Task: estimate the r2SCAN on r2SCAN+rVV10 geometries result for a surface Co atom (bonded to 9 Co, and to Pt of the adsorbate; 0.1 Å below the adsorbate-free surface's top heavy atom) beside reacted Pt(MeCp)Me3 (split into C7H10Pt (on Co) and 2 × CH3 (on Co)) on pristine cobalt (0001) substrate (at a coverage of 1.19/nm²) (remark: other products may be lower).
Answer: ground-state Bader charge of Co 0.04 e, final-state Bader charge of Co, including the core-hole charge -0.09 e, Co atomic spin moment (ground state) 1.86 μB and Co atomic spin moment (core-hole state) 0.48 μB

Q: What does r2SCAN give for Co migration by the vacancy mechanism in RuTi [Pm-3m] (on Ru's site, paired with a vacancy of Ru)?
A: The cobalt Bader net charge in the minimum-energy state is -1.18 e, the μ(Co) in the lowest-energy state is 1.20 μB, the ΔV_rel (ground state) is -5.8 Å3, the d_min(Co-Ti) in the lowest-energy configuration is 2.62 Å and the d_min(Co-Ru) in the lowest-energy configuration is 3.02 Å.

Task: estimate the r2SCAN+rVV10 result for Co adatom on a free-standing h-BN monolayer with a 21.8° 5-7 grain boundary with B-B bonds (adatom binding site reached from the lower side).
Answer: net Bader charge of Co 0.21 e, m_Hirshfeld(Co) 2.80 μB, net spin moment 3 μB, shortest Co-B distance 2.27 Å and shortest Co-N distance 2.30 Å

Task: estimate the r2SCAN result for the point defect Co_i in cubic TiN [Fm-3m, #225].
Answer: Co Bader charge 0.32 e, local magnetic moment on Co 0.0 μB, V_rel 15.3 Å3, minimum Co-N distance 1.92 Å and minimum Co-Ti distance 2.14 Å